Calculated properties

[GGA-PBE] MgZn4O5 [R3m], at 10 GPa: m_e* = 0.18 m0
[GGA-PBEsol] AsNbS4 [I-4]: m_e* = 0.77 m0
[PBE+D3(BJ)] InAl2N3 [Immm], on the lattice of GaAl2N3: m_e* = 0.37 m0
[GFN1-xTB (tight binding)] LiAg3I4 [C2/m]: m_e* = 0.30 m0
[GFN1-xTB (tight binding)] ordered WS0.5Se1.5 [Pmn21], (001) plane strained biaxially by -0.75% (remark: doubtful): m_e* = 0.56 m0
[GLLB-SC] zinc-blende ZnS [F-43m], (001) plane strained biaxially by +2.4%: m_e* = 0.20 m0 [experiment: unstrained ZnS (zincblende, F-43m): electron mass 0.34 m_e (average mass at zone centre)]
[GGA-PBEsol] SnS, two-dimensional crystal, in the unit cell of SnSe: m_e* = 0.21 m0
[GGA-PBE] Cd2PbSSe2 [I-4m2], in the unit cell of Cd2HgSSe2: m_e* = 0.28 m0